Computed values

At the LAK level, LuOs3B2 in P6/mmm (r2SCAN structure) shows a ballistic conductance per unit area across the (0001) plane of 0.696 ×10¹⁵ S/m², a ballistic conductance per unit area across the (10-10) plane of 0.528 ×10¹⁵ S/m², a ballistic conductance per unit area across the (11-20) plane of 0.532 ×10¹⁵ S/m² and a ballistic conductance per unit area across the (10-11) plane of 0.651 ×10¹⁵ S/m².